DFT results

crystal	case	functional	remark	smallest bonded C–C distance [angstrom]	largest bonded C–C distance [angstrom]	carbon–hafnium bond length [angstrom]	Δz above the uppermost heavy atom of the adsorbate-free surface [angstrom]
α-cristobalite SiO2(101) with 4.9 single silanols per nm²	C atom (in C13H17HfO; bonded to 3 C and Hf; one of 2 alike) of the adsorbed product of the step O-H* + Hf(MeCp)2Me(OMe) → O-Hf(MeCp)2(OMe)* + CH4, coverage 0.61 per nm²	r2SCAN+rVV10	the product may have lower forms	1.41	1.49	2.55	2.6